Task: estimate the r²SCAN+rVV10 result for NbTl$_{3}$Se$_{4}$ in I-43m.
Answer: splitting of the top two valence bands 0.33 eV

Q: What does r²SCAN+rVV10 give for C$_{14}$H$_{11}$NO in P2$_{1}$?
A: The E$_{form}$ is -0.01 eV per atom.

Q: What does r²SCAN give for RuCoMg$_{2}$La$_{6}$ in Fm-3m?
A: The volume-normalized absorption cross section of a small nanosphere in water (400–700 nm) is 22 μm²/μm³ and the volume-normalized absorption cross section of a small nanosphere in water (700–1350 nm) is 5.8 μm²/μm³.

Q: What does r²SCAN give for AlInHfSc in P4mm?
A: The minimum Hf–Al interatomic distance is 2.94 Å, the minimum Sc–Al interatomic distance is 2.99 Å and the nearest-neighbour In–In distance is 3.05 Å.